[RPBE + dilute-defect thermodynamics] Mo3Al (space group Pm-3n, No. 223), Al_i center (remark: not checked against measurements; a host atom left its site as it relaxed; may not be converged with the cell's size): effective formation energy at low temperature (stoichiometric crystal) = 6.76 eV
[r²SCAN + dilute-defect thermodynamics] Zr4Al3 (space group P6/mmm, No. 191), Al_Zr center, crystallographic position 2d, occupied by Zr in the ideal crystal (remark: not checked against measurements): effective formation energy at low temperature (stoichiometric crystal) = 1.56 eV
[r²SCAN + dilute-defect thermodynamics] HfSi2 (space group Cmcm), off-center Hf on Si's site, the 4c Si site whose nearest neighbor is Si at 2.39 Å (remark: not checked against measurements): effective formation energy at low temperature (stoichiometric crystal) = 3.48 eV
[r²SCAN + dilute-defect thermodynamics] MoSi2 (space group I4/mmm, No. 139), Si_Mo center (remark: not checked against measurements; may not be converged with the cell's size): effective formation energy at low temperature (stoichiometric crystal) = 4.19 eV
[RPBE + dilute-defect thermodynamics] Al3V (space group I4/mmm, No. 139), vanadium on the Al site, Al on 2b sites, Al3Ti prototype (D0_22) (remark: not checked against measurements; it's magnetic in only some functionals): effective formation energy at low temperature (stoichiometric crystal) = 1.19 eV
[RPBE + dilute-defect thermodynamics] Cu3Al (space group Pmmn, No. 59), V_Al center, cell chosen so that a < b (remark: not checked against measurements): effective formation energy at low temperature (stoichiometric crystal) = 1.31 eV
[PBEsol + dilute-defect thermodynamics] Al3Nb (space group I4/mmm, No. 139), Nb_Al center, Al 4d site, D0_22 structure (remark: not checked against measurements): effective formation energy at low temperature (stoichiometric crystal) = 2.32 eV
[r²SCAN + dilute-defect thermodynamics] TiSi2 (space group Fddd), interstitial Ti, with a the shortest axis and c the longest (remark: not checked against measurements; a host atom left its site as it relaxed): effective formation energy at low temperature (stoichiometric crystal) = 3.81 eV
[r²SCAN + dilute-defect thermodynamics] Al2La (space group Fd-3m, No. 227), substitutional Al (Al_La) in the off-centre configuration (remark: not checked against measurements): effective formation energy at low temperature (stoichiometric crystal) = 1.78 eV
[RPBE + dilute-defect thermodynamics] OsAl (space group Pm-3m, No. 221), Os_Al center (remark: not checked against measurements; it's magnetic in only some functionals): effective formation energy at low temperature (stoichiometric crystal) = 0.98 eV
[RPBE + dilute-defect thermodynamics] NiAl (space group Pm-3m), interstitial Ni (remark: not checked against measurements; a host atom left its site as it relaxed; may not be converged with the cell's size): effective formation energy at low temperature (stoichiometric crystal) = 3.80 eV
[r²SCAN + dilute-defect thermodynamics] Ti5Si3 (space group P63/mcm), interstitial Si (remark: not checked against measurements): effective formation energy at low temperature (stoichiometric crystal) = 1.61 eV
[PBEsol + dilute-defect thermodynamics] Rh2Si (space group Pnma), Rh vacancy, the 4c Rh site whose nearest neighbor is Si at 2.47 Å (remark: not checked against measurements): effective formation energy at low temperature (stoichiometric crystal) = 1.59 eV
[r²SCAN + dilute-defect thermodynamics] PtSi (space group Pnma, No. 62), Pt_i center (remark: not checked against measurements; the crystal distorts easily, so it may depend on the cell; may depend on the cell's size): effective formation energy at low temperature (stoichiometric crystal) = 2.97 eV
[r²SCAN + dilute-defect thermodynamics] Re2Al (space group I4/mmm), interstitial Al (remark: not checked against measurements; a host atom left its site as it relaxed): effective formation energy at low temperature (stoichiometric crystal) = 7.58 eV
[r²SCAN + dilute-defect thermodynamics] ZrSi2 (space group Cmcm, No. 63), V_Si center, Wyckoff 4c site of Si, shortest interatomic distance 2.39 Å (to Si) (remark: not checked against measurements): effective formation energy at low temperature (stoichiometric crystal) = 1.04 eV
[PBEsol + dilute-defect thermodynamics] ZrSi (space group Cmcm, No. 63), V_Si center (remark: not checked against measurements): effective formation energy at low temperature (stoichiometric crystal) = 2.43 eV
[PBEsol + dilute-defect thermodynamics] Os2Al3 (space group I4/mmm, No. 139), V_Os center (remark: not checked against measurements): effective formation energy at low temperature (stoichiometric crystal) = 1.83 eV
[PBEsol + dilute-defect thermodynamics] Al2Y (space group Fd-3m, No. 227), V_Y center (remark: not checked against measurements): effective formation energy at low temperature (stoichiometric crystal) = 1.90 eV
[PBEsol + dilute-defect thermodynamics] Al3Zr (space group I4/mmm), interstitial Zr, D023 structure (remark: not checked against measurements): effective formation energy at low temperature (stoichiometric crystal) = 3.90 eV
[PBEsol + dilute-defect thermodynamics] Ru2Al3 (space group I4/mmm, No. 139), Ru_Al center, Al (2a) site (remark: not checked against measurements): effective formation energy at low temperature (stoichiometric crystal) = 1.82 eV
[PBEsol + dilute-defect thermodynamics] ScSi (space group Cmcm, No. 63), Si_i center (remark: not checked against measurements): effective formation energy at low temperature (stoichiometric crystal) = 2.98 eV
[r²SCAN + dilute-defect thermodynamics] HfSi (space group Pnma, No. 62), V_Hf center (remark: not checked against measurements): effective formation energy at low temperature (stoichiometric crystal) = 2.21 eV
[PBEsol + dilute-defect thermodynamics] TiSi (space group Pnma, No. 62), V_Ti center (remark: not checked against measurements): effective formation energy at low temperature (stoichiometric crystal) = 2.35 eV